We ran r2SCAN-D4/SMD//B3LYP-D4 with no outer waters on the aqueous conversion of [Cu(C2H3N)(H2O)5]²⁺ (octahedral, doublet, ligand bound by 1 N) to [Cu(C2H3N)(H2O)4]²⁺ (square pyramidal, doublet, ligand bound by 1 N) (balanced by liquid water; ligand, in any protonation state: acetonitrile) (remark: not checked against measurements) and found that its standard Gibbs energy change at 25 °C is 5.4 kJ/mol.

When the aqueous conversion of [Ce(H2PO4)(OH)(H2O)6]²⁺ (dodecahedral, singlet, ligand bound by 1 phosphoryl O, protonated at phosphoryl O ×2) to [Ce(H2PO4)(OH)(H2O)5]²⁺ (square antiprismatic, singlet, ligand bound by 2 phosphoryl O, protonated at phosphoryl O ×2) (balanced by liquid water; ligand, in any protonation state: phosphate) is calculated with PBE0-D3(BJ)/SMD//B3LYP-D4 with no outer waters (remark: not checked against measurements), the standard Gibbs energy change at 25 °C is 2.6 kJ/mol.